electron-impact ion-pair formation from gas-phase AlO(OH) giving Al(OH)⁺ and O⁻ by CCSD(T)//ωB97X-D3(BJ) (remark: not checked against measurements) → thermodynamic threshold (T = 0 K) 11.93 eV
the gas-phase dissociative electron attachment e⁻ + AlMe(NMe2)2 → Al(NMe2)2 + CH3⁻ by ωB97M-V//ωB97X-D3(BJ) (remark: not checked against measurements) → thermodynamic threshold (T = 0 K) 3.69 eV